DFT results

Within r2SCAN+rVV10, monoclinic sodium thallium antimonide (Na₆TlSb₄) in C2/c is found to have a DOS at the Fermi level (SOC included) of 0.06 per eV per atom.

tetragonal strontium nickel gold phosphide (SrNiAuP) in P4/nmm was studied in r²SCAN, where its DOS at the Fermi level (SOC included) equals 0.50 per eV per atom.

Within r²SCAN, orthorhombic intermetallic AgAu₃Zn₂ in Cmmm is found to have a DOS at the Fermi level (SOC included) of 0.25 per eV per atom.

MgCoNiSn in F-43m was studied in r²SCAN, where its DOS at the Fermi level (SOC included) equals 0.27 per eV per atom.

Within r²SCAN, orthorhombic intermetallic Sr₃Au₃Al₂ in Cmcm is found to have a DOS at the Fermi level (SOC included) of 0.51 per eV per atom.

Within r²SCAN, Cu4Au4In in I4/m is found to have a DOS at the Fermi level (SOC included) of 0.22 per eV per atom.

rhombohedral Ge₃SeTe₃Y₈ in R3̄m was studied in r2SCAN+rVV10, where its DOS at the Fermi level (SOC included) equals 0.37 per eV per atom.

tetragonal intermetallic SrRh₂InSn in P4/nmm was studied in r²SCAN, where its DOS at the Fermi level (SOC included) equals 0.46 per eV per atom.

Within r²SCAN, Ti3Ir2Zn3 in P-62m is found to have a DOS at the Fermi level (SOC included) of 0.55 per eV per atom and an atomisation energy per atom including spin-orbit effects of 4.45 eV atom⁻¹.

tetragonal intermetallic BaAu₂Ga₆ in P4/mmm was studied in r²SCAN, where its DOS at the Fermi level (SOC included) equals 0.30 per eV per atom.

orthorhombic intermetallic PtAgAu₄ in Cmmm was studied in r²SCAN, where its DOS at the Fermi level (SOC included) equals 0.29 per eV per atom.

Within r²SCAN, tetragonal intermetallic CaAuGa₅ in P4/mmm is found to have a DOS at the Fermi level (SOC included) of 0.36 per eV per atom.

Within r²SCAN, orthorhombic magnesium gallium tin sulfide (MgGaSnS₄) in Imma is found to have a DOS at the Fermi level (SOC included) of 0.24 per eV per atom.

Within r²SCAN, Sc2ZnSb in Amm2 is found to have a DOS at the Fermi level (SOC included) of 0.67 per eV per atom.

Within r²SCAN, tetragonal intermetallic TaCo₂Au in P4/mmm is found to have a DOS at the Fermi level (SOC included) of 0.35 per eV per atom.

Within r2SCAN+rVV10, orthorhombic intermetallic LaYBi in Cmcm is found to have a DOS at the Fermi level (SOC included) of 0.56 per eV per atom.